{"formula": "tetragonal intermetallic La3Cu2AuBi4", "sg": "I-42d", "xc": "DFT-PBE", "total magnetic moment per atom [μB/atom]": 0.0}